* 4H-SiC (P63mc), interstitial C next to interstitial F, 4H polytype, charge -3: DFT (r2SCAN) (remark: such values missed their lab check) initial-state C 1s core-level binding energy shift relative to the pristine crystal for an atom 1.2 Å from the defect center -2.82 eV, initial-state C 1s core-level binding energy shift relative to the pristine crystal for an atom 1.6 Å from the defect center -2.32 eV, initial-state C 1s core-level shift (CLS) in binding energy vs. pristine bulk, mean over 2 atoms 2.4 Å from the defect centre -1.54 eV, initial-state C 1s core-level binding energy shift relative to the pristine crystal for an atom 2.9 Å from the defect center -1.34 eV, C 1s binding energy shift from the defect-free crystal in the initial-state approximation, for one atom 3.0 Å from the defect centre (lower value of 2 site types at this distance) -1.87 eV, initial-state ΔE<sub>B</sub>(C 1s) w.r.t. perfect crystal (one atom at r = 3.0 Å from defect center, higher-valued of 2 site types at this r) -1.33 eV